At the r²SCAN level, germanium replacing niobium (Ge_Nb) in hexagonal niobium disilicide (P6222) (remark: not checked against measurements) shows a dissolution energy of Ge with elemental bulk Ge and Nb as reference states of 5.32 eV.
According to PBEsol on r2SCAN geometries, rhenium replacing titanium (Re_Ti) in orthorhombic titanium monosilicide (Pnma) (remark: not checked against measurements) has a dissolution energy of Re with elemental bulk Re and Ti as reference states of 1.77 eV.
At the r²SCAN level, nickel in an interstitial position (Ni_i) in hexagonal Ta5N6 (P63/mcm) (remark: not checked against measurements; the ideal crystal is unstable in this method) shows a heat of solution of Ni from bulk nickel of 2.58 eV.
At the RPBE on r2SCAN geometries level, scandium replacing silicon (Sc_Si) in tetragonal molybdenum disilicide (I4/mmm) (chemical potentials bounded by the elemental phases or spontaneous vacancy formation, competing compounds not considered) (remark: not checked against measurements; may not be converged with the cell's size) shows a solution energy of Sc under Mo-rich conditions, relative to bulk Sc of 0.46 eV and a solution energy of Sc under Si-rich conditions, relative to bulk Sc of 1.15 eV.
At the optB86b-vdW on r2SCAN geometries level, yttrium replacing silicon (Y_Si) in cubic trinickel silicide (Pm-3m) (chemical potentials bounded by the elemental phases or spontaneous vacancy formation, competing compounds not considered) (remark: not checked against measurements) shows a solution energy of Y under Ni-rich conditions, relative to bulk Y of -0.04 eV and a solution energy of Y under Si-rich conditions, relative to bulk Y of 1.77 eV.
According to HSE06 on r2SCAN geometries, an additional gold atom in the amorphous SiO2 matrix (-1 charge state, Fermi level at the middle of the gap, averaged over supercells using the most stable site in each) (remark: not checked against measurements; a learned potential made the glass) has a solution energy referenced to the isolated Au atom of 1.43 eV.
At the PBEsol on r2SCAN geometries level, an additional rhodium atom in the amorphous Y2Si2O7 matrix (+3 charge state, Fermi level at the middle of the gap, averaged over supercells using the most stable site in each) (remark: not checked against measurements; a learned potential made the glass) shows an insertion energy relative to bulk Rh of 4.47 eV and a solution energy referenced to the isolated Rh atom of -2.20 eV.
At the optB86b-vdW on r2SCAN geometries level, cadmium replacing tantalum (Cd_Ta) in hexagonal tantalum disilicide (P6222) (chemical potentials bounded by the elemental phases or spontaneous vacancy formation, competing compounds not considered) (remark: not checked against measurements) shows a solution energy of Cd under Ta-rich conditions, relative to bulk Cd of 4.32 eV and a solution energy of Cd under Si-rich conditions, relative to bulk Cd of 2.96 eV.
At the RPBE on r2SCAN geometries level, hafnium replacing tantalum (Hf_Ta) in cubic tantalum carbide (Fm-3m) (chemical potentials bounded by the elemental phases or spontaneous vacancy formation, competing compounds not considered) (remark: not checked against measurements) shows a solution energy of Hf under Ta-rich conditions, relative to bulk Hf of -1.73 eV and a solution energy of Hf under C-rich conditions, relative to bulk Hf of -2.14 eV.
According to PBEsol on r2SCAN geometries, yttrium replacing aluminum (Y_Al) in cubic nickel monoaluminide (Pm-3m) (remark: not checked against measurements) has a dissolution energy of Y with elemental bulk Y and Al as reference states of 1.98 eV.
According to RPBE on r2SCAN geometries, iridium replacing carbon (Ir_C) in trigonal tantalum hemicarbide (P-3m1) (remark: not checked against measurements) has a dissolution energy of Ir with bulk Ir and diamond as reference states of 6.25 eV.
At the r²SCAN level, nickel replacing silicon (Ni_Si) in orthorhombic zirconium disilicide (Cmcm) (energetically preferred site among the inequivalent ones) (remark: not checked against measurements) shows a dissolution energy of Ni with elemental bulk Ni and Si as reference states of -0.14 eV.